{"formula": "Y3Fe7B2", "sg": "R-3m", "xc": "r2SCAN+SOC", "MAE per unit volume [MJ/m³]": -0.11, "magnetic anisotropy ΔE [meV per magnetic atom]": -0.017}
{"formula": "Ca₂CoCuN", "sg": "P4/mmm", "xc": "r2SCAN+SOC", "MAE per unit volume [MJ/m³]": -0.38, "magnetic anisotropy ΔE [meV per magnetic atom]": -0.21}
{"formula": "Ti₂Co₃Si", "sg": "P6₃/mmc", "xc": "r2SCAN+SOC", "MAE per unit volume [MJ/m³]": 0.038, "magnetic anisotropy ΔE [meV per magnetic atom]": 0.0057}
{"formula": "Mn3NiAl4", "sg": "Pmmm", "xc": "r2SCAN+SOC", "MAE per unit volume [MJ/m³]": 0.0075, "magnetic anisotropy ΔE [meV per magnetic atom]": 0.0016}